Calculations on Ru on Sb's site in BiSbTe3 (P2/m) (an ordered alloy) with DD-RSH-CAM yield a shortest Ru–Te separation, defect charge -1 of 2.69 Å and an off-center displacement of Ru (charge state -1) of 0.25 Å.